the aqueous cleavage of the Si-N bond of Si(OH)3-N(SiH3)2 (a cluster model of silicon nitride) by water (helped by H2SO4), 3 further explicit waters, etchant at 1 mol/L, its parts already together, associative path by ωB97M-V/SMD//B3LYP-D4 (remark: this method missed its lab check; ωB97M-V's Si-N barriers are far below those from measured etch rates) => Gibbs energy barrier at 25 °C (largest rise from the reactants or any minimum reached first) 48.3 kJ/mol, log10 of the Eyring rate per bond in s⁻¹ (25 °C, 1 mol/L of preassociated etchant) 4.3
Si–H cleavage reaction of Si(OH)3-H with OH⁻ in water, 3 further explicit waters, etchant at 1 mol/L, an alternative to the lowest path found, associative path by ωB97M-V/SMD//B3LYP-D4 (remark: this method missed its lab check) => Gibbs energy barrier at 25 °C (largest rise from the reactants or any minimum reached first) 50.1 kJ/mol
the aqueous cleavage of the Si-N bond of Si(CH2SiH3)(OH)2-NHSiH3 (a cluster model of SiCN) by OH⁻, 3 further explicit waters, etchant at 1 mol/L, associative path by PBE0-D3(BJ)/SMD//B3LYP-D4 (remark: this method missed its lab check; ωB97M-V's Si-N barriers are far below those from measured etch rates) => Gibbs energy barrier at 25 °C (largest rise from the reactants or any minimum reached first) 74.3 kJ/mol, log10 of the Eyring rate per bond in s⁻¹ (25 °C, 1 mol/L of etchant) -0.2
aqueous reaction in which H2O2 combined with HF oxidizes the silicon–silicon bond of Si(OH)3-SiH3 (a molecular model of silicon), 3 further explicit waters, etchant at 1 mol/L, its parts already together, an alternative to the lowest path found, multistep oxidation by PBE0-D3(BJ)/SMD//B3LYP-D4 (remark: this method missed its lab check) => Gibbs energy barrier at 25 °C (largest rise from the reactants or any minimum reached first) 88.0 kJ/mol
H3PO4-mediated Si–O bond scission in the SiO2 model cluster Si(OSiH3)3-OH in water, 3 further explicit waters, etchant at 1 mol/L, an alternative to the lowest path found, associative path by ωB97M-V/SMD//B3LYP-D4 (remark: this method missed its lab check) => Gibbs energy barrier at 25 °C (largest rise from the reactants or any minimum reached first) 76.2 kJ/mol
the aqueous cleavage of the Si-O bond of Si(CH3)3-OSi(OH)3 (a cluster model of a silylated oxide or low-k film) by water, 3 further explicit waters, in pure water, direct path with no adduct by PBE0-D3(BJ)/SMD//B3LYP-D4 (remark: this method missed its lab check) => Gibbs energy barrier at 25 °C (largest rise from the reactants or any minimum reached first) 150.3 kJ/mol, log10 of the Eyring rate per bond in s⁻¹ (25 °C, in pure water) -13.5
HCl attack on the germanium model cluster Ge(GeH3)(OH)2-GeH3 with Ge–Ge bond rupture in aqueous solution, 3 further explicit waters, etchant at 1 mol/L, its parts already together, direct path with no adduct by PBE0-D3(BJ)/SMD//B3LYP-D4 (remark: this method missed its lab check; ωB97M-V's barriers for Ge and SiGe are far above those from measured etch rates) => Gibbs energy barrier at 25 °C (largest rise from the reactants or any minimum reached first, even off the path) 122.7 kJ/mol, log10 of the Eyring rate per bond in s⁻¹ (25 °C, 1 mol/L of preassociated etchant) -8.7
aqueous-phase silicon–oxygen bond scission by HF in silicon oxynitride modeled as the SiF3-OSi(NH2)3 cluster, 3 further explicit waters, etchant at 1 mol/L, associative path by LC-ωPBE-D3(BJ)/SMD//B3LYP-D4 (remark: this method missed its lab check) => Gibbs energy barrier at 25 °C (largest rise from the reactants or any minimum reached first, even off the path) 38.1 kJ/mol, log10 of the Eyring rate per bond in s⁻¹ (25 °C, 1 mol/L of etchant) 6.1
aqueous cleavage of the Si-C bond of Si(OH)3-C≡CH (a cluster model of a low-k film, as made or after a plasma) by water, 3 further explicit waters, in pure water, associative path by ωB97M-V/C-PCM//B3LYP-D4 (remark: this method missed its lab check) => Gibbs energy barrier at 25 °C (largest rise from the reactants or any minimum reached first) 115.9 kJ/mol, log10 of the Eyring rate per bond in s⁻¹ (25 °C, in pure water) -7.5
aqueous cleavage of the Si-H bond of Si(OSiH3)(SiH3)(OH)-H (a cluster model of silicon with oxygen) by HF, 3 further explicit waters, etchant at 1 mol/L, associative path by ωB97M-V/C-PCM//B3LYP-D4 (remark: this method missed its lab check) => Gibbs energy barrier at 25 °C (largest rise from the reactants or any minimum reached first) 76.4 kJ/mol, log10 of the Eyring rate per bond in s⁻¹ (25 °C, 1 mol/L of etchant) -0.6
HF attack on the germanium model cluster Ge(GeH3)2(OH)-GeH3 with Ge–Ge bond rupture in aqueous solution, 3 further explicit waters, etchant at 1 mol/L, direct path with no adduct by PBE0-D3(BJ)/SMD//B3LYP-D4 (remark: this method missed its lab check; ωB97M-V's barriers for Ge and SiGe are far above those from measured etch rates) => Gibbs energy barrier at 25 °C (largest rise from the reactants or any minimum reached first) 137.6 kJ/mol, log10 of the Eyring rate per bond in s⁻¹ (25 °C, 1 mol/L of etchant) -11.3
water attack on the SiN_x model cluster Si(OH)3-NH2 in the aqueous phase with rupture of the Si–N bond, 1 further explicit water, in pure water, associative path by DLPNO-CCSD(T)/CBS//B3LYP-D4 plus ωB97M-V/SMD solvation (remark: this method missed its lab check; ωB97M-V's Si-N barriers are far below those from measured etch rates) => Gibbs energy barrier at 25 °C (largest rise from the reactants or any minimum reached first) 76.0 kJ/mol, log10 of the Eyring rate per bond in s⁻¹ (25 °C, in pure water) -0.5
HF-mediated Si–O bond scission in the SiO2 model cluster Si(OSiH3)F2-OSiH3 in water, 3 further explicit waters, etchant at 1 mol/L, associative path by PBE0-D3(BJ)/SMD//B3LYP-D4 (remark: this method missed its lab check) => Gibbs energy barrier at 25 °C (largest rise from the reactants or any minimum reached first) 50.4 kJ/mol, log10 of the Eyring rate per bond in s⁻¹ (25 °C, 1 mol/L of etchant) 4.0
the aqueous cleavage of the Si-N bond of Si(NH2)F2-NHSiH3 (a cluster model of silicon nitride) by HF, 3 further explicit waters, etchant at 1 mol/L, associative path by ωB97M-V/SMD//B3LYP-D4 (remark: this method missed its lab check; ωB97M-V's Si-N barriers are far below those from measured etch rates) => Gibbs energy barrier at 25 °C (largest rise from the reactants or any minimum reached first) 38.6 kJ/mol, log10 of the Eyring rate per bond in s⁻¹ (25 °C, 1 mol/L of etchant) 6.0, log10 of the second-order Eyring rate constant per bond in L mol⁻¹ s⁻¹ (25 °C, dilute limit) 6.0
the aqueous cleavage of the Si-N bond of Si(OSiH3)(NH2)2-NHSiH3 (a cluster model of silicon oxynitride) by H3PO4, 3 further explicit waters, etchant at 1 mol/L, associative path by ωB97M-V/C-PCM//B3LYP-D4 (remark: this method missed its lab check; probably overstates the barrier, as another protonated group would leave first; ωB97M-V's Si-N barriers are far below those from measured etch rates) => Gibbs energy barrier at 25 °C (largest rise from the reactants or any minimum reached first) 54.9 kJ/mol, log10 of the Eyring rate per bond in s⁻¹ (25 °C, 1 mol/L of etchant) 3.2
aqueous cleavage of the Si-O bond of Si(OPO(OH)2)(OSiH3)2-OSiH3 (a cluster model of SiO2) by HF2⁻, 3 further explicit waters, etchant at 1 mol/L, an alternative to the lowest path found, associative path by ωB97M-V/SMD//B3LYP-D4 (remark: this method missed its lab check) => Gibbs energy barrier at 25 °C (largest rise from the reactants or any minimum reached first) 27.1 kJ/mol